Simulation summary

formula; system; theory; remark; mean length of the stretching bonds [Å]
Q³ α-cristobalite SiO₂(101) surface (4.9 SiOH nm⁻²); band of the O-H stretch of OH bonded to two Hf (one mode per cell) at the reacting site after the step Hf-O-H* + HfCl4 → Hf-O-HfCl3* + HCl (earlier: HfCl4 binds at O-H and loses Cl as HCl, then H2O replaces the grafted group's Cl with OH, releasing HCl (three times)), simulation cell of 1.6 nm²; rev-vdW-DF2; the product may have lower forms; 0.973